DFT results

With LAK on r2SCAN geometries, we obtain for a Ga atom (bonded to 4 O; 2.35 Å from the defect) at interstitial H (charge +1; as a hydroxyl; nearest metals Ga at 2.3 Å, Ga at 2.6 Å, In at 2.7 Å, Ga at 2.9 Å and Ga at 3.1 Å) in reduced-density amorphous InGaZnO4 (ρ = 4.75 g cm⁻³) (remark: such values missed their lab check; a learned potential made the glass; includes a lasting rearrangement of the glass) a gallium-71 quadrupolar coupling C_Q of 16.3 MHz.